At the DFT-r2SCAN level, RhZn3 (space group Pmmn) shows a plasma frequency of 5.59 eV, an rms band velocity at the Fermi level of 6.74 ×10⁵ m/s, a ρ_0 × λ of 11.0 ×10⁻¹⁶ Ω m², a plasma frequency along the direction where it is lowest of 4.64 eV, a largest principal plasma frequency of 6.56 eV and a resistivity–mean free path product along the best axis of 8.45 ×10⁻¹⁶ Ω m². According to r2SCAN+U, Mn3Fe(PO4)6 (space group R3) has a plasma frequency of 0.51 eV, an rms band velocity at the Fermi level of 0.52 ×10⁵ m/s, a ρ_0 × λ of 106 ×10⁻¹⁶ Ω m², a plasma frequency along the direction where it is lowest of 0.45 eV, a largest principal plasma frequency of 0.63 eV and a resistivity–mean free path product along the best axis of 74.7 ×10⁻¹⁶ Ω m². According to DFT-r2SCAN, Pd3Al2 (space group P63/mmc) has a plasma frequency of 3.52 eV, an rms band velocity at the Fermi level of 5.67 ×10⁵ m/s, a ρ_0 × λ of 24.1 ×10⁻¹⁶ Ω m², a plasma frequency along the direction where it is lowest of 3.29 eV, a largest principal plasma frequency of 3.93 eV and a resistivity–mean free path product along the best axis of 21.0 ×10⁻¹⁶ Ω m². At the DFT-r2SCAN level, Pr3Pt4 (space group R-3) shows a plasma frequency of 2.64 eV, an rms band velocity at the Fermi level of 3.67 ×10⁵ m/s, a ρ_0 × λ of 28.7 ×10⁻¹⁶ Ω m², a plasma frequency along the direction where it is lowest of 2.27 eV, a largest principal plasma frequency of 3.25 eV and a resistivity–mean free path product along the best axis of 20.5 ×10⁻¹⁶ Ω m². At the r2SCAN+rVV10 level, Tm3Sb (space group P4_2/n) shows a plasma frequency of 1.44 eV, an rms band velocity at the Fermi level of 1.71 ×10⁵ m/s, a ρ_0 × λ of 44.6 ×10⁻¹⁶ Ω m², a plasma frequency along the direction where it is lowest of 1.15 eV, a largest principal plasma frequency of 1.89 eV and a resistivity–mean free path product along the best axis of 28.2 ×10⁻¹⁶ Ω m². At the DFT-r2SCAN level, HfTe (space group Pnma) shows a plasma frequency of 2.09 eV, an rms band velocity at the Fermi level of 3.35 ×10⁵ m/s, a ρ_0 × λ of 41.0 ×10⁻¹⁶ Ω m², a plasma frequency along the direction where it is lowest of 1.78 eV, a largest principal plasma frequency of 2.43 eV and a resistivity–mean free path product along the best axis of 29.7 ×10⁻¹⁶ Ω m². At the DFT-r2SCAN level, Ba3Tm2ReO9 (space group P-3m1) shows a plasma frequency of 0.39 eV, an rms band velocity at the Fermi level of 0.91 ×10⁵ m/s, a ρ_0 × λ of 320 ×10⁻¹⁶ Ω m², a plasma frequency along the direction where it is lowest of 0.27 eV, a largest principal plasma frequency of 0.44 eV and a resistivity–mean free path product along the best axis of 264 ×10⁻¹⁶ Ω m². According to DFT-r2SCAN, FeIr (space group C2/m) has a plasma frequency of 3.69 eV, an rms band velocity at the Fermi level of 3.02 ×10⁵ m/s, a ρ_0 × λ of 11.8 ×10⁻¹⁶ Ω m², a plasma frequency along the direction where it is lowest of 2.38 eV, a largest principal plasma frequency of 5.21 eV and a resistivity–mean free path product along the best axis of 6.07 ×10⁻¹⁶ Ω m². According to DFT-r2SCAN, CaRhGe2 (space group Cmcm) has a plasma frequency of 4.65 eV, an rms band velocity at the Fermi level of 6.22 ×10⁵ m/s, a ρ_0 × λ of 14.9 ×10⁻¹⁶ Ω m², a plasma frequency along the direction where it is lowest of 3.73 eV, a largest principal plasma frequency of 5.63 eV and a resistivity–mean free path product along the best axis of 11.0 ×10⁻¹⁶ Ω m². At the DFT-r2SCAN level, La2ZrPt3Si4 (space group P-4m2) shows a plasma frequency of 3.11 eV, an rms band velocity at the Fermi level of 4.29 ×10⁵ m/s, a ρ_0 × λ of 24.7 ×10⁻¹⁶ Ω m², a plasma frequency along the direction where it is lowest of 1.21 eV, a largest principal plasma frequency of 3.71 eV and a resistivity–mean free path product along the best axis of 17.7 ×10⁻¹⁶ Ω m². At the DFT-r2SCAN level, CoIr5Ga6 (space group Cmmm) shows a plasma frequency of 4.51 eV, an rms band velocity at the Fermi level of 6.59 ×10⁵ m/s, a ρ_0 × λ of 18.2 ×10⁻¹⁶ Ω m², a plasma frequency along the direction where it is lowest of 4.31 eV, a largest principal plasma frequency of 4.86 eV and a resistivity–mean free path product along the best axis of 15.4 ×10⁻¹⁶ Ω m². According to DFT-r2SCAN, BaSr2CaRh (space group P4/mmm) has a plasma frequency of 2.41 eV, an rms band velocity at the Fermi level of 4.10 ×10⁵ m/s, a ρ_0 × λ of 37.1 ×10⁻¹⁶ Ω m², a plasma frequency along the direction where it is lowest of 2.33 eV, a largest principal plasma frequency of 2.56 eV and a resistivity–mean free path product along the best axis of 32.8 ×10⁻¹⁶ Ω m². At the DFT-r2SCAN level, LaAuIn5 (space group P4/mmm) shows a plasma frequency of 5.18 eV, an rms band velocity at the Fermi level of 8.16 ×10⁵ m/s, a ρ_0 × λ of 16.0 ×10⁻¹⁶ Ω m², a plasma frequency along the direction where it is lowest of 4.41 eV, a largest principal plasma frequency of 5.53 eV and a resistivity–mean free path product along the best axis of 14.3 ×10⁻¹⁶ Ω m². According to DFT-r2SCAN, CeAu2In (space group Fm-3m) has a plasma frequency of 4.54 eV, an rms band velocity at the Fermi level of 5.72 ×10⁵ m/s and a ρ_0 × λ of 14.2 ×10⁻¹⁶ Ω m². According to DFT-r2SCAN, WMo (space group P2_1/m) has a plasma frequency of 7.73 eV, an rms band velocity at the Fermi level of 8.87 ×10⁵ m/s, a ρ_0 × λ of 7.67 ×10⁻¹⁶ Ω m², a plasma frequency along the direction where it is lowest of 7.61 eV, a largest principal plasma frequency of 7.88 eV and a resistivity–mean free path product along the best axis of 7.39 ×10⁻¹⁶ Ω m². At the DFT-r2SCAN level, Rb3Na2MgF9 (space group P-3m1) shows a plasma frequency of 0.81 eV, an rms band velocity at the Fermi level of 0.65 ×10⁵ m/s, a ρ_0 × λ of 55.7 ×10⁻¹⁶ Ω m², a plasma frequency along the direction where it is lowest of 0.15 eV, a largest principal plasma frequency of 0.99 eV and a resistivity–mean free path product along the best axis of 37.8 ×10⁻¹⁶ Ω m². According to DFT-r2SCAN, La2AgIn (space group Pmm2) has a plasma frequency of 2.72 eV, an rms band velocity at the Fermi level of 2.75 ×10⁵ m/s, a ρ_0 × λ of 20.5 ×10⁻¹⁶ Ω m², a plasma frequency along the direction where it is lowest of 2.02 eV, a largest principal plasma frequency of 3.43 eV and a resistivity–mean free path product along the best axis of 14.0 ×10⁻¹⁶ Ω m². At the r2SCAN+U level, BiCu2O4 (space group Fddd) shows a plasma frequency of 1.34 eV, an rms band velocity at the Fermi level of 1.74 ×10⁵ m/s, a ρ_0 × λ of 52.7 ×10⁻¹⁶ Ω m², a plasma frequency along the direction where it is lowest of 1.00 eV, a largest principal plasma frequency of 1.68 eV and a resistivity–mean free path product along the best axis of 38.5 ×10⁻¹⁶ Ω m². According to DFT-r2SCAN, Sr6Rh2Pt (space group P-31m) has a plasma frequency of 2.63 eV, an rms band velocity at the Fermi level of 4.69 ×10⁵ m/s, a ρ_0 × λ of 34.0 ×10⁻¹⁶ Ω m², a plasma frequency along the direction where it is lowest of 2.34 eV, a largest principal plasma frequency of 3.14 eV and a resistivity–mean free path product along the best axis of 25.3 ×10⁻¹⁶ Ω m². At the DFT-r2SCAN level, Fe2IrGe (space group F-43m) shows a plasma frequency of 5.56 eV, an rms band velocity at the Fermi level of 5.27 ×10⁵ m/s, a ρ_0 × λ of 10.4 ×10⁻¹⁶ Ω m² and a current spin polarization of 74 %. At the r2SCAN+rVV10 level, C18H12AuS12 (space group P-1) shows a plasma frequency of 0.97 eV, an rms band velocity at the Fermi level of 1.80 ×10⁵ m/s, a ρ_0 × λ of 102 ×10⁻¹⁶ Ω m², a plasma frequency along the direction where it is lowest of 0.53 eV, a largest principal plasma frequency of 1.39 eV and a resistivity–mean free path product along the best axis of 53.1 ×10⁻¹⁶ Ω m². At the DFT-r2SCAN level, Y8IrCu2 (space group C2/m) shows a plasma frequency of 1.83 eV, an rms band velocity at the Fermi level of 2.26 ×10⁵ m/s, a ρ_0 × λ of 35.0 ×10⁻¹⁶ Ω m², a plasma frequency along the direction where it is lowest of 1.75 eV, a largest principal plasma frequency of 1.93 eV and a resistivity–mean free path product along the best axis of 30.3 ×10⁻¹⁶ Ω m². At the r2SCAN+rVV10 level, La5As4Se (space group C2/m) shows a plasma frequency of 2.99 eV, an rms band velocity at the Fermi level of 6.57 ×10⁵ m/s, a ρ_0 × λ of 36.7 ×10⁻¹⁶ Ω m², a plasma frequency along the direction where it is lowest of 2.80 eV, a largest principal plasma frequency of 3.13 eV and a resistivity–mean free path product along the best axis of 33.9 ×10⁻¹⁶ Ω m². According to DFT-r2SCAN, Y3RhAu (space group P-1) has a plasma frequency of 2.59 eV, an rms band velocity at the Fermi level of 3.09 ×10⁵ m/s, a ρ_0 × λ of 24.3 ×10⁻¹⁶ Ω m², a plasma frequency along the direction where it is lowest of 2.24 eV, a largest principal plasma frequency of 2.90 eV and a resistivity–mean free path product along the best axis of 20.1 ×10⁻¹⁶ Ω m². According to DFT-r2SCAN, Nb5Pd4As4 (space group I4/m) has a plasma frequency of 2.42 eV, an rms band velocity at the Fermi level of 2.93 ×10⁵ m/s, a ρ_0 × λ of 26.2 ×10⁻¹⁶ Ω m², a plasma frequency along the direction where it is lowest of 2.28 eV, a largest principal plasma frequency of 2.67 eV and a resistivity–mean free path product along the best axis of 21.4 ×10⁻¹⁶ Ω m². According to DFT-r2SCAN, CoZn6 (space group Cmmm) has a plasma frequency of 3.73 eV, an rms band velocity at the Fermi level of 5.15 ×10⁵ m/s, a ρ_0 × λ of 20.3 ×10⁻¹⁶ Ω m², a plasma frequency along the direction where it is lowest of 2.65 eV, a largest principal plasma frequency of 4.51 eV and a resistivity–mean free path product along the best axis of 14.2 ×10⁻¹⁶ Ω m². At the DFT-r2SCAN level, Fe3Al (space group P4/mmm) shows a plasma frequency of 5.14 eV, an rms band velocity at the Fermi level of 5.25 ×10⁵ m/s, a ρ_0 × λ of 11.9 ×10⁻¹⁶ Ω m², a plasma frequency along the direction where it is lowest of 4.74 eV, a largest principal plasma frequency of 5.33 eV and a resistivity–mean free path product along the best axis of 11.1 ×10⁻¹⁶ Ω m². According to DFT-r2SCAN, Cu4AuZn (space group P6/mmm) has a plasma frequency of 8.04 eV, an rms band velocity at the Fermi level of 10.7 ×10⁵ m/s, a ρ_0 × λ of 8.22 ×10⁻¹⁶ Ω m², a plasma frequency along the direction where it is lowest of 8.01 eV, a largest principal plasma frequency of 8.11 eV and a resistivity–mean free path product along the best axis of 7.73 ×10⁻¹⁶ Ω m². At the DFT-r2SCAN level, YMg8Ag4 (space group I4/mmm) shows a plasma frequency of 4.49 eV, an rms band velocity at the Fermi level of 5.79 ×10⁵ m/s, a ρ_0 × λ of 15.5 ×10⁻¹⁶ Ω m², a plasma frequency along the direction where it is lowest of 4.39 eV, a largest principal plasma frequency of 4.69 eV and a resistivity–mean free path product along the best axis of 14.3 ×10⁻¹⁶ Ω m². According to DFT-r2SCAN, Sc5TiRu6 (space group Cmmm) has a plasma frequency of 6.44 eV, an rms band velocity at the Fermi level of 6.10 ×10⁵ m/s, a ρ_0 × λ of 7.86 ×10⁻¹⁶ Ω m², a plasma frequency along the direction where it is lowest of 6.21 eV, a largest principal plasma frequency of 6.73 eV and a resistivity–mean free path product along the best axis of 7.28 ×10⁻¹⁶ Ω m². At the DFT-r2SCAN level, Ru2ZrSi (space group Cmcm) shows a plasma frequency of 3.02 eV, an rms band velocity at the Fermi level of 3.10 ×10⁵ m/s, a ρ_0 × λ of 17.9 ×10⁻¹⁶ Ω m², a plasma frequency along the direction where it is lowest of 2.91 eV, a largest principal plasma frequency of 3.08 eV and a resistivity–mean free path product along the best axis of 17.4 ×10⁻¹⁶ Ω m². At the DFT-r2SCAN level, NpSi2 (space group I4_1/amd) shows a plasma frequency of 2.86 eV, an rms band velocity at the Fermi level of 2.92 ×10⁵ m/s, a ρ_0 × λ of 19.5 ×10⁻¹⁶ Ω m², a plasma frequency along the direction where it is lowest of 2.74 eV, a largest principal plasma frequency of 3.10 eV and a resistivity–mean free path product along the best axis of 18.4 ×10⁻¹⁶ Ω m².